[r2SCAN+rVV10] tetragonal Cd2Ga3P3Se2 (P-42m): density = 4.93 g/cc, energy relative to competing phases = 43 meV atom⁻¹, crystal binding energy relative to isolated atoms = 3.34 eV/atom
[r2SCAN+U] monoclinic lithium manganese vanadium fluoride (LiMnVF7) (Cc): maximum magnetic moment on an individual atom = 4.17 Bohr magnetons, Js = 0.00 T, energy gain of the FM state over the most stable alternative spin configuration = -2 meV per magnetic atom